First-principles data

| crystal | space group | case | method | remark | γ_surf [J/m^2] |
|---|---|---|---|---|---|
| CaMgGe | Pnma | (100) surface, 18.5 Å film | PBEsol | - | 0.9 |
| (100) ordered Rb0.5Li0.5Cl surface | Cmcm | 6.1 Å thick layer | HSE06 | - | 0.2 |
| (11-20) InGa2B2P5 surface | R3m | 5.4 Å thick layer | r2SCAN+D3(BJ)-ATM | doubtful: the cells may differ in a second way, such as a distortion that only some of them made, so their differences needn't come from the stated change | 0.7 |
| TaO2 | P21/c | (010) surface, 9.6 Å film | optB88-vdW | doubtful: it includes the strain energy of another functional's geometry | 1.5 |
| (10-10) Y3IrAg2 surface | P-3m1 | 12.8 Å thick layer | vdW-DF-C09 | doubtful: it includes the strain energy of another functional's geometry | 1.5 |
| (001) Ti4W surface | P21/m | 20.7 Å thick layer | HSE12s | doubtful: it includes the strain energy of another functional's geometry | 2.2 |
| (010) InBi surface | Pmmn | 8.5 Å thick layer | vdW-DF-cx | doubtful: it includes the strain energy of another functional's geometry | 0.6 |
| (110) Y4RuNi3 surface | P4/mmm | 7.1 Å thick layer | HSE06 | doubtful: it includes the strain energy of another functional's geometry | 1.4 |
| YMn4Si2 | Cmmm | (110) surface, 14.7 Å film | r2SCAN | - | 2.6 |
| (010) Sc4NS surface | C2/m | 5.0 Å thick layer | LDA | doubtful: it includes the strain energy of another functional's geometry | 1.7 |
| (11-20) Cu2SnP2 surface | P-3m1 | 7.6 Å thick layer | optPBE-vdW | doubtful: it includes the strain energy of another functional's geometry | 0.7 |
| (100) IrB surface | P4/nmm | 17.1 Å thick layer | PBEsol | - | 2.6 |
| (11-20) ordered AlP0.4Sb0.6 surface | R3m | 6.2 Å thick layer | PET-OMat-S+D3(BJ) (machine-learned potential) | - | 0.8 |
| (10-10) Ca2PdAl3 surface | P63/mmc | 9.7 Å thick layer | r2SCAN | - | 0.9 |
| (110) MnSn4Te5 surface | I4 | 13.8 Å thick layer | r2SCAN+rVV10 | not the ground state; doubtful: it includes the strain energy of another functional's geometry | 0.4 |
| ZrPbO4 | I41/a | (110) surface, 5.5 Å film | MACE-MPA-0 (machine-learned potential) | - | 1.0 |
| Ti3V | Cmcm | (110) surface, 10.8 Å film | LDA | doubtful: it includes the strain energy of another functional's geometry | 2.2 |
| (010) CoNiGe2 surface | Pmn21 | 15.9 Å thick layer | SevenNet-l3i5 (machine-learned potential) | - | 1.5 |
| (11-20) Ta4Al2CN surface | P-3m1 | 4.5 Å thick layer | PBEsol | - | 2.7 |
| (110) TaZn8 surface | I4/mmm | 11.6 Å thick layer | PET-OMat-S (machine-learned potential) | - | 0.9 |
| (101) Zr2TiGa2 surface | P4/mbm | 5.0 Å thick layer | PBEsol | - | 2.0 |
| (100) ZrNi2Al5 surface | I4/mmm | 10.0 Å thick layer | HSE06 | doubtful: it includes the strain energy of another functional's geometry | 1.9 |
| (010) In3GaNAs3 surface | Cm | 4.0 Å thick layer | HSE12s | doubtful: it includes the strain energy of another functional's geometry | 0.3 |
| (100) SrGaAlSe4 surface | P4/nbm | 7.7 Å thick layer | r2SCAN+D3(BJ)-ATM | - | 0.3 |
| (10-10) WCo5 surface | P-62m | 7.5 Å thick layer | MACE-MPA-0 (machine-learned potential) | - | 2.9 |
| (010) ScSbTe3 surface | Pnma | 4.2 Å thick layer | BEEF-vdW | doubtful: it includes the strain energy of another functional's geometry | 0.3 |
| (110) Rb2LaOsO6 surface | Fm-3m | 12.1 Å thick layer | SCAN+rVV10 | doubtful: it includes the strain energy of another functional's geometry | 1.0 |
| (100) Ag2Al surface | C2/m | 9.9 Å thick layer | PET-OMat-S (machine-learned potential) | - | 0.9 |
| (010) CoAl2Si2 surface | C2/m | 3.7 Å thick layer | PET-OMat-S (machine-learned potential) | - | 1.4 |
| BaCuZn2 | R-3m | (11-20) surface, 8.5 Å film | r2SCAN+SOC | doubtful: it includes the strain energy of another functional's geometry | 0.8 |
| (010) K2S2O5 surface | P21/m | 6.1 Å thick layer | r2SCAN | - | 0.3 |
| Ta4W3 | Cm | (010) surface, 8.0 Å film | r2SCAN+SOC | doubtful: it includes the strain energy of another functional's geometry | 3.5 |